Simulation summary

Calculations on the (010) surface of Li2AgCl3 (Immm) (5.2 Å film) with PBEsol yield an average nearest-neighbor distance ⟨dNN⟩ of 2.494 Å, an extent of the slab's atomic coordinates along the surface normal of 2.978 Å and a separation of the closest pair of atoms of 2.431 Å.
With PBEsol, we obtain for the (010) surface of CoAs (Pnma) (5.1 Å film) an average nearest-neighbor distance ⟨dNN⟩ of 2.235 Å, an extent of the slab's atomic coordinates along the surface normal of 3.508 Å and a separation of the closest pair of atoms of 2.215 Å.
With r2SCAN+D3(BJ), we obtain for a 2D sheet of 2H-tin(IV) sulfide (4 layers) an ionization potential (IP) of 6.94 eV. Experiment gives SnS2 (P-3m1) an ionisation energy of 6.44 eV (single crystal, 300 K, slight surface contamination, possible band bending, XPS).
Calculations on a (100) slab of TaNbN2 (Imm2, orthorhombic) (4.4 Å film) with PBE yield an average nearest-neighbor distance ⟨dNN⟩ of 2.109 Å, an extent of the slab's atomic coordinates along the surface normal of 2.822 Å and a separation of the closest pair of atoms of 2.049 Å.
With PBE, we obtain for the (100) surface of Si3C2Ge (C2) (5.1 Å film) (remark: doubtful) a work function φ of 4.98 eV.
With HSEsol, we obtain for zircon-type BTaO4 a calculated VBM–CBM gap of 5.15 eV.
With PBEsol, we obtain for a (110) slab of Sc3In2N5 (C2/m, monoclinic) (9.1 Å film) an average nearest-neighbor distance ⟨dNN⟩ of 2.111 Å, an extent of the slab's atomic coordinates along the surface normal of 8.454 Å and a separation of the closest pair of atoms of 1.967 Å.
Calculations on magnesium-site cadmium (Cd_Mg) in Ca2Mg3In (R-3m, rhombohedral) (1 in 12) with PBEsol yield a DOS near EF (about ±0.4 eV) of 0.602 states/eV per atom.
With r²SCAN, we obtain for a (010) slab of SrPb (Cmcm, orthorhombic) (6.2 Å film) (remark: doubtful: it includes the strain energy of another functional's geometry) a surface formation energy of 0.36 J m⁻².
Calculations on the (001) surface of TaNb2CN2 (Immm) (14.0 Å film) with PET-OMat-S (machine-learned potential) yield a surface formation energy of 1.42 J m⁻².
With PBEsol, we obtain for Cs6KRbBr4I4 (C2/m) an E_f of -1.78 eV atom⁻¹.
With PBE+D3, we obtain for Ge3Si2C (Imm2) a volume per atom of 18.2 A^3/atom.
Calculations on SrCaMg4 (P63mc, hexagonal) with PBEsol yield a volume per atom of 29.0 A^3/atom.
Calculations on EuSrAsI (R3m, rhombohedral) with PBEsol yield a volume per atom of 32.6 A^3/atom.
With PBE, we obtain for TaNb3N4 (P-6m2, hexagonal) a volume per atom of 10.7 A^3/atom.
Calculations on a (0001) slab of SrCd2As2 (P-3m1, trigonal) (14.7 Å film) with PBE yield an ionization potential (IP) of 4.17 eV.